Simulation summary

crystal; symmetry; case; method; remark; result
N(CH₃)₂-covered Si-terminated TaSi₂(101̄2); -; 1.53 nm² of surface per periodic cell; rev-vdW-DF2; "the surface itself rearranges; a forced packing, past saturation"; "work function at a coverage of 6.5 per nm² 3.29 eV; average net Bader charge on each adsorbate at 6.5 nm^-2 -0.76 e"
gaseous RhCp(C2Me2); -; name: (2-butyne)(cyclopentadienyl)rhodium; ωB97X-D3(BJ); -; "min. Rh-C distance (centre to ligand) 1.926 angstrom; maximum centre-to-ligand Rh–C distance 2.243 angstrom; C2Me2-Rh-Cp angle 180 degrees"
am-Ga₂O₃; -; O atom (neighbours Ga at 1.78 Å (which has 5 O), Ga at 1.78 Å (4 O)), pristine structure from quench run 2, 1 eV line broadening, absolute energy scale set by the measured peak of ZnO; r2SCAN with half a core hole; "such values missed their lab check; a learned potential made the glass"; "oxygen K-edge photoabsorption onset (defined by σ reaching 0.25 Mb) 531.89 eV; centre of gravity of the oxygen K-edge X-ray absorption spectrum over 528–548 eV 539.13 eV; O K-edge XANES peak energy (peak 1 of 3) 534.2 eV; O K-edge NEXAFS peak energy (2nd peak out of 3) 537.5 eV; O K-edge absorption peak energy (3rd of 3 peaks) 546.1 eV"
gas-phase ligand exchange Mo(CH2CHCH2)Cp(CO)2 + Si2H6 → MoHCp(CO)2 + CH2CHCH2SiH2SiH3; -; -; ωB97X-D3(BJ); -; "r(Mo–H) for the bond formed in the first product 1.67 angstrom; Mayer bond order of the new Mo-H bond in the first product 0.80; q_Hirshfeld(Mo) in product 1 0.36 e; r(Si–C) for the bond formed in the second product 1.89 angstrom; BO_Mayer(Si–C) of the new bond in product 2 1.04; Hirshfeld charge of the reaction-site Si atom in the second product 0.23 e"
a-In–Ga–Zn–O with cation ratio In:Ga:Zn = 2:1:1; -; "In atom (bonded to 5 O and 1 H; to 6 O without the defect; 2.04 Å from the defect) at an O vacancy holding one H (charge +1; as H on metal; the missing O was bonded to 1 In, 1 Ga and 1 Zn; nearest metals Zn at 1.7 Å, In at 2.1 Å, Ga at 2.5 Å, Ga at 3.0 Å and Zn at 3.6 Å)"; r2SCAN; "not checked against measurements; a learned potential made the glass; includes a lasting rearrangement of the glass; without the cell's charged background, about 0.2 eV higher per unit of positive charge; with the core hole its sign may differ"; "initial-state In 1s core-level shift (CLS) from the mean In binding energy in the defect-free film -0.02 eV; initial-state In 1s core-level binding energy shift relative to the same atom in the defect-free structure 0.67 eV"
amorphous GaF₃ (a-GaF₃); -; top Ga atom (originally bonded to 5 F), simulation cell with a 1.39 nm² cross-section parallel to the surface; r2SCAN+rVV10; one site of one small amorphous model; "Bader charge of the Ga atom 2.18 e; shortest bond distance from the Ga atom to the surface 1.83 angstrom"
alpha-Al₂O₃; -; N_O–V_Al complex, charge -1, spin 1/2, about C1 symmetry, nucleus: O with 4 Al at 1.87 to 1.97 Å, 2.78 Å from the atom with the most spin; DD-PBE0 on HSE06 geometries; -; "a_iso(¹⁷O) -7.93 MHz; ¹⁷O dipolar hyperfine coupling T (A∥ = a_iso + 2T) -2.98 MHz; ¹⁷O nuclear quadrupole coupling e²Qq/h 2.41 MHz; Voronoi atomic spin population ρ 0.016 electrons"
Al₃Nb; I4/mmm, No. 139; tetragonal D0_22, Al excess of 0.2 at.%; RPBE + transition-state theory with r2SCAN vibrations; "the same calculation in r2SCAN missed its lab check on diffusion in compounds; leaves out a mechanism that could be faster; a lower path may exist"; "E_a of Al net-transport diffusivity (not tracer) at 300 °C, ∥ c 3.46 eV; log10 of the mass-transport (non-tracer) diffusion coefficient of Al along the c axis in cm²/s at 100 °C -46.4; log10 of the mass-transport (non-tracer) diffusion coefficient of Al along the c axis in cm²/s at 300 °C -30.1; log10 of the mass-transport (non-tracer) diffusion coefficient of Al along the c axis in cm²/s at 400 °C -25.6"
CCHC/Ru(101̄5); -; -; rev-vdW-DF2; -; "q_ads (Bader) -0.91 e; work function shift on adsorption at 1 adsorbate per 1.35 nm² 0.00 eV; ω_max of the adsorbate (harmonic) 3045 cm^-1"
gas-phase dissociative ionization e⁻ + V(NEtMe)2 → V(NEtMe) + NEtMe⁺ (rearranged) + 2 e⁻; -; -; ωB97M-V//ωB97X-D3(BJ); not checked against measurements; thermodynamic threshold energy at 0 K 8.48 eV
hexagonal La2O3; P-3m1; Ni migration by the interstitial mechanism, path: the lowest for long-range travel within one plane, charge 0; r2SCAN; not checked against measurements; "barrier height for migration 0.69 eV; pressure derivative of the migration barrier, dE_m/dP -3.7 Å3; dE_m/dε for in-plane biaxial strain, (001) plane (ε > 0 in tension) 152 meV/%; minimum strain derivative of the migration barrier over orientations, uniaxial stress along [100] (tensile strain positive) 2 meV/%; largest (most positive) strain coefficient of the migration energy among orientations, under uniaxial tension along [100] 59 meV/%"
(0001) LaF₃ surface; -; reaction La* + 3 F* + NH3(g) → La vacancy + LaF3(NH3)(g) at a top La atom (originally bonded to 9 F), simulation cell with a 1.33 nm² cross-section parallel to the surface; ωB97M-V//r2SCAN+rVV10; not checked against measurements; overall reaction energy per removed atom 5.53 eV
ScAg₄; I4/m, No. 87; crystal structure from r2SCAN; r2SCAN; -; "a-axis ρ₀λ figure of merit in the constant-mean-free-path approximation 16.6 ×10⁻¹⁶ Ω m²; ρ₀λ product along c (constant mean free path approximation) 15.4 ×10⁻¹⁶ Ω m²; resistivity × mean free path (constant MFP, based on direction-averaged conductivity) 16.2 ×10⁻¹⁶ Ω m²"
3C-SiC; F-43m; O on C's site next to a vacancy of Si, 3C polytype, charge 0, spin 1, about C3v symmetry, nucleus: O with 3 Si at 1.83 Å, part of the defect, 3.46 Å from the atom with the most spin; r2SCAN on HSE06 geometries; in a test radical the isotropic part was over 25% off the all-electron value; "a_iso(¹⁷O) 4.28 MHz; ¹⁷O dipolar hyperfine coupling T (A∥ = a_iso + 2T) 0.06 MHz"
bixbyite In2O3; Ia-3; Si on In's site next to interstitial O, charge +2, spin 1/2, on the In site with 6 O at a mean 2.19 Å, about C1 symmetry, nucleus: In with 6 O at 2.11 to 2.21 Å, 4.47 Å from the atom with the most spin; r2SCAN on HSE06 geometries; -; "¹¹⁵In nuclear quadrupole coupling constant 131 MHz; Voronoi atomic spin population ρ 0.001 electrons"
hexagonal MoSi₂; -; point defect S_Si, under the most favourable growth conditions for the dopant, Δμ_S = -1.29 eV and Δμ_Si = -0.49 eV relative to the elemental phases; r2SCAN with HSE06 band edges; "an unsure finite-size correction; not checked against measurements"; "defect formation energy ΔH_D,q (q = +2, E_F = E_V) 3.08 eV; defect formation energy ΔH_D,q (q = +1, E_F = E_V) 3.31 eV; defect formation energy ΔH_D,q (q = 0, E_F = E_V) 3.54 eV; defect formation energy ΔH_D,q (q = -2, E_F = E_V) 4.52 eV; energy of defect formation with the Fermi level at the gap centre 3.54 eV"
Si; Fd-3m; ordered alloy with Sn on 1 of 32 Si sites, neutral Si31Sn cell of symmetry I-43m, in tension along [111], other stresses relaxed; PBEsol; -; "true stress at 15% elongation 18.8 GPa; true stress at 17.5% elongation 19.4 GPa; true stress at 20% elongation 19.2 GPa; true stress at 22.5% elongation 18.8 GPa"
SiO₂ on (001)-oriented Si; -; Si dangling bond (backed by three Si, a model of the Pb1 centre) with added Cl near the interface, 0.7 Å deep in Si, measured from interface 2; HSE06; "one site in one model; the site was built around H, so may be tight; a lower structure may be missing; not checked against measurements"; "E(products) − E(reactants) for passivation by atom exchange with molecular Cl₂, with ε_F at silicon midgap -2.31 eV; HCl passivation energy E_pass with 1/2 H₂ evolved (E_F = E_v + E_g/2 of Si, exothermic if negative) -1.33 eV"
amorphous InZnO_x (In/Zn = 1/1); -; non-defective cell, melt-quench realization 3; LAK ΔSCF on r2SCAN geometries; "such values missed their lab check; a learned potential made the glass"; "shift in mean XPS binding energy difference (O 1s − In 3d), referenced to crystalline In₂O₃ -0.02 eV; shift in mean XPS binding energy difference (O 1s − Zn 2p), referenced to crystalline ZnO -0.52 eV"
a-In–Ga–Zn–O with cation ratio In:Ga:Zn = 1:3:6; -; O atom (neighbours Zn at 1.93 Å (which has 4 O), Zn at 2.02 Å (5 O), Zn at 2.05 Å (4 O), In at 2.12 Å (5 O)), pristine structure from quench run 3, 1 eV line broadening, absolute energy scale set by the measured peak of ZnO; r2SCAN with a full core hole; "not checked against measurements; a learned potential made the glass"; "O K-edge σ_abs at peak 1 of 3 0.88 Mb; oxygen K-edge photoabsorption cross section at peak 2 of 3 0.76 Mb; oxygen K-edge X-ray absorption cross section at peak 3 of 3 0.69 Mb"
TiN (100), bare; -; "reaction [C2F3O2]* + MoCl5 → Cl* + [C2F3O2]MoCl4* at a full inhibitor layer of CF3COOH (bound by CF3COOH → C2O2F3* + ½ H2; 5.6 per nm²), in-plane cell area 1.78 nm², pressure of the gas 10 Pa"; transition-state theory on optB88-vdW//r2SCAN+rVV10; "not checked against measurements; from a constrained structure, not a true saddle; with estimated vibrations"; log k (base 10, k in s⁻¹) for the surface reaction from the adsorbed state at 400 °C -19.4
S_Al point defect in the uppermost plane of the Al-terminated (110) facet of γ-TiAl; -; Miller indices refer to the four-atom cell; BEEF-vdW on rescaled rev-vdW-DF2 geometries; the same calculation in rev-vdW-DF2 missed its lab check on pure metals; "substitutional formation energy E_f (μ_S from gaseous H₂S minus H₂, μ_Al from bulk solid Al) -1.33 eV; segregation energy relative to the equivalent site 5.5 Å below the surface (negative if this site is favored) -1.86 eV"
low-density amorphous InGaZnO₄ (5.53 g/cm³); -; "O atom (of a hydroxyl; neighbours Ga at 1.94 Å (which has 4 O), Zn at 2.00 Å (4 O), In at 2.34 Å (5 O); H at 1.005 Å; 1.0 Å from the defect) at an O vacancy holding two H (charge +2; as one H on metal and a hydroxyl; the missing O was bonded to 2 In and 1 Zn; nearest metals In at 2.1 Å, In at 2.1 Å, Zn at 2.6 Å, Zn at 3.6 Å and Zn at 3.6 Å)"; HSE06 ΔSCF on r2SCAN geometries; "a learned potential made the glass; without the cell's charged background, about 0.2 eV higher per unit of positive charge"; O 1s XPS binding energy shift vs. the mean over O atoms in the defect-free film 2.39 eV
interstitial F in amorphous Ga-Zn oxide (Ga:Zn = 1:1); -; charge -1, as a fluoride ion, with F bonded to Zn at 2.03 Å, Zn at 2.05 Å; r2SCAN; a learned potential made the glass; "highest harmonic vibrational frequency of the defect atoms (host fixed) 334 cm^-1; Bader partial charge on that fluorine -0.80 e"
BN; F-43m; C on B's site next to a vacancy of N, in its lowest form at each charge; HSE06; "the pair may not be bound; not checked against measurements"; "transition level ε(+2/+1) measured from the VBM 2.53 eV; pressure coefficient of the energy separation from the VBM up to the (+2/+1) level -9 meV/GPa; pressure coefficient of the (+2/+1) transition level relative to the conduction band, as depth below the CBM 12 meV/GPa"
monoclinic HfO₂; -; point defect Asᵢ, at the global minimum of its migration energy profile; r2SCAN; not checked against measurements; "algebraically smallest eigenvalue of P_ij, the elastic dipole tensor, in the +3 charge state with E_F at the valence-band edge (positive if the crystal expands) 13.5 eV; intermediate principal component of the defect elastic dipole in charge state +3, Fermi energy at the valence-band maximum, positive for a defect that expands the host 24.3 eV; P_max(q = +3, E_F = E_VBM), largest eigenvalue of the elastic dipole tensor (positive = expansion) 31.5 eV"
beta-Si₃N₄; -; point defect Ptᵢ, charge +1, spin 1/2, about Ci symmetry, nucleus: Si with 4 N at 1.71 to 1.77 Å, 2.84 Å from the atom with the most spin, mean of 2 alike; r2SCAN on HSE06 geometries; the isotropic part lacks core polarization; "isotropic ²⁹Si hyperfine parameter A_iso -1.05 MHz; A_dip(²⁹Si) (A∥ = A_iso + 2A_dip) -0.56 MHz"
YCuIn; P6̄2m, No. 189; crystal structure from r2SCAN; HSE06 + Boltzmann transport with a constant mean free path; not checked against measurements; "transverse orbital magnetoresistance Δρ/ρ at Bλ = 100 T nm (averaged over three axes) 1.3 %; transverse orbital magnetoresistance Δρ/ρ at Bλ = 1000 T nm (averaged over three axes) 36 %; longitudinal orbital magnetoresistance Δρ/ρ at Bℓ = 100 T nm, averaged over three axes 0.67 %; longitudinal orbital magnetoresistance Δρ/ρ at Bℓ = 1000 T nm, averaged over three axes 15 %"
anatase TiO₂; I4₁/amd, No. 141; point defect Re_Ti; r2SCAN with HSE06 band edges; "spin-orbit coupling matters here, and is left out; less sure for a partly filled d or f shell; the host's gap is unsure"; "transition level ε(+3/+2) measured from the VBM 2.28 eV; transition level ε(+3/+2) measured down from the CBM 1.35 eV; transition level ε(+2/+1) measured from the VBM 2.63 eV; transition level ε(+2/+1) measured down from the CBM 1.00 eV; transition level ε(+1/0) measured from the VBM 2.93 eV; transition level ε(+1/0) measured down from the CBM 0.70 eV"
the reaction AlH(CH3)2* → AlH(CH3)* + CH3* on Al-terminated RuAl(100); -; -; rev-vdW-DF2; "this method missed its lab check; the saddle has no imaginary mode on a rigid slab"; "activation energy from the adsorbed reactant 0.67 eV; transition-state energy referenced to the vapor-phase reactant -1.32 eV"
initially clean Cu(111) with 6.1 Br atoms added per nm²; -; recoil ejection of Br from the surface, Br knocked outward at 0° to the surface normal, no atom higher, 3 Br-Cu bonds to the substrate, 0.66 nm² supercell at 0 K; r2SCAN molecular dynamics; this method missed its lab check on differences between elements' cohesive energies; "recoil ejection threshold 3.46 eV; threshold recoil energy / frozen-atom removal energy 1.06"
Sn_4/ML-WSe₂ (ML = monolayer); -; best structure from the search, no reaction with the substrate; rev-vdW-DF2; "the same calculation in r2SCAN+rVV10 missed its lab check; a cluster changed between flat and heaped in this method; the flat form isn't level"; "binding energy per atom relative to isolated adatoms (positive = bound) 1.53 eV; energy cost of splitting off one atom as an isolated adatom 2.47 eV; ΔE of fission into supported clusters of size 2 and 2 2.51 eV"